First-principles data

When a substitutional boron atom adjacent to a chromium interstitial defect in diamond cubic silicon (charge +1, spin 2, about Cs symmetry, nucleus: Si with 4 Si at 2.35 to 2.46 Å and 1 Cr at 2.47 Å, 2.47 Å from the atom with the most spin, mean of 2 alike) is calculated with r²SCAN on HSE06 geometries (remark: the isotropic part lacks core polarization), the isotropic part of the ²⁹Si hyperfine tensor is 9.37 MHz and the ²⁹Si anisotropic hyperfine parameter b (with A∥ = a + 2b) is -1.35 MHz.
When interstitial N in 3C-SiC (space group F-43m) (3C polytype, charge +2, spin 1/2, about C2v symmetry, nucleus: Si with 3 C at 1.83 to 1.86 Å and 1 N at 1.85 Å, 1.85 Å from the atom with the most spin, mean of 2 alike) is calculated with PBEsol on HSE06 geometries (remark: the isotropic part lacks core polarization), the isotropic part of the ²⁹Si hyperfine tensor is 5.65 MHz and the ²⁹Si anisotropic hyperfine parameter b (with A∥ = a + 2b) is -0.39 MHz.